Calculated properties

SnPbGe2Se3S [Cm, #8] was studied in optB86b-vdW (remark: doubtful: it includes the strain energy of another functional's geometry), where its E_f equals -0.41 eV/atom.